Simulation summary

Within DFT (r2SCAN), MgNiCu14 [Amm2, #38] is found to have a volume of 11.7 Å³/atom.
RaNiAtO6 [C2, #5] was studied in r²SCAN+U, where its electron density of states mass equals 2.3 m_e, its effective density of conduction states at 300 K equals 8.7e+19 per cm³, its distance to the next conduction band of its spin equals 0.59 eV, its distance to the conduction bottom of the other spin equals 0.18 eV, its hole mass equals 5.0 m_e and its hole density of states mass equals 3.9 m_e.
Within DFT (r2SCAN), Ag3Au7Al2 [P-1, #2] is found to have an electrons per atom (filled shells, Ag 4d) of 9.9, a band centre from the Fermi level (filled shells, Ag 4d) of -4.59 eV, an electrons per atom (filled shells, Au 5d) of 9.7, a band centre from the Fermi level (filled shells, Au 5d) of -4.77 eV, an electrons per atom (filled shells, Al 3p) of 2.5 and a band centre from the Fermi level (filled shells, Al 3p) of -4.07 eV.
ZnAl [Cm, #8] was studied in DFT (r2SCAN), where its mean Bader basin volume (Zn) equals 16.2 Å³ and its mean Bader basin volume (Al) equals 14.3 Å³.
Sc2PtZn [P4/mmm, #123] was studied in DFT (r2SCAN), where its interband ε2 (0.5 eV) equals 71, its interband ε2 (0.75 eV) equals 31, its interband ε2 (1 eV) equals 19, its interband ε2 (1.25 eV) equals 18, its interband ε2 (1.5 eV) equals 18 and its interband ε2 (2 eV) equals 12.
Within DFT (r2SCAN), PrNi3In6 [Pmmn, #59] is found to have a nearest neighbours (Ni–In) of 2.55 Å and a nearest neighbours (Pr–In) of 3.31 Å.
Ag2CrO4 [Fd-3m, #227] was studied in DFT (r2SCAN), where its mean Bader basin volume (Ag) equals 16.0 Å³, its mean Bader basin volume (Cr) equals 7.3 Å³ and its mean Bader basin volume (O) equals 12.9 Å³.
Within r²SCAN+U, V3O2F6 [P-1] is found to have an effective density of valence states at 300 K of 5.4e+20 per cm³, a distance to the next valence band of its spin of 0.03 eV and a distance to the valence top of the other spin of 2.42 eV.
Sr2Cu4Ga3Ge [P-4m2, #115] was studied in DFT (r2SCAN), where its reflectance (450 nm) equals 60 %, its reflectance (550 nm) equals 68 %, its reflectance (633 nm) equals 74 % and its reflectance (650 nm) equals 74 %.
Within r²SCAN+rVV10, RbTlCu2I4 [I222] is found to have an electron mass (along b) of 1.8 m_e, an electron mass (along a) of 2.2 m_e and an electron mass (along c) of 5.6 m_e.
Within r²SCAN+rVV10, VHSe [P21/m, #11] is found to have a states at the Fermi level per eV per atom of its element (V 3d) of 0.36, a states at the Fermi level per eV per atom of its element (H 1s) of 0.006 and a states at the Fermi level per eV per atom of its element (Se 4p) of 0.057.
Y3Co2Si7 [Cmmm] was studied in DFT (r2SCAN), where its states at the Fermi level equals 0.46 per eV per atom.
Al2B12H12 [Fm-3, #202] was studied in DFT (r2SCAN), where its mean Bader charge (Al) equals 0.87 e, its mean Bader charge (B) equals 0.50 e and its mean Bader charge (H) equals -0.64 e.
Hf2ZrN [Cmmm, #65] was studied in DFT (r2SCAN), where its states at the Fermi level equals 0.40 per eV per atom.
Within DFT (r2SCAN), Sr2Ag3AuGa4 [P-4m2, #115] is found to have a nearest neighbours (Ag–Ga) of 2.62 Å, a nearest neighbours (Au–Ga) of 2.62 Å and a nearest neighbours (Sr–Ag) of 3.41 Å.
Within DFT (r2SCAN), Ba6Ca6Mg(CO3)13 [R3, #146] is found to have a nearest neighbours (C–O) of 1.28 Å, a nearest neighbours (Mg–O) of 2.05 Å, a nearest neighbours (Ca–O) of 2.35 Å and a nearest neighbours (Ba–O) of 2.67 Å.